First-principles data

Formula & Space group & Case & Theory & Remark & Result \\
\hline
monoclinic ZrTiI5Br & Cm & - & optB88-vdW & - & cell volume per atom 35.9 A^3/atom \\
trigonal Ca3PdGa3Ge2 & P31m & substitutional Si impurity at the Ge site (Si_Ge), substituted fraction x = 1/6 & r2SCAN & - & DOS within ~0.4 eV of E_F 0.330 states/eV per atom \\
monoclinic SrPb2O2Cl2 & C2/m & isolated sheet, 3-layer & HISS & - & m_e* 0.51 mₑ \\
monoclinic TaW3S4Se4 & Cm & substitutional Cl impurity at the Se site (Cl_Se) (site 4 of 4), substituted fraction x = 1/8 & r²SCAN+D3(BJ)-ATM+SOC & doubtful: it includes the strain energy of another functional's geometry & substitution energy -0.99 eV \\